Simulation summary

Task: estimate the DD-RSH-CAM result for an Au dopant on an As site in alpha-arsenic tritelluride [#12] (Wyckoff position 4i, 6-fold coordinated by Te, average bond length 2.87 Å) (remark: this charge state isn't settled).
Answer: nearest-neighbour Au–Te distance, charge state +2 2.65 angstrom, displacement of Au from the lattice site in charge state +2 0.26 angstrom, nearest-neighbour Au–Te distance, charge state -2 2.63 angstrom and displacement of Au from the lattice site in charge state -2 1.39 angstrom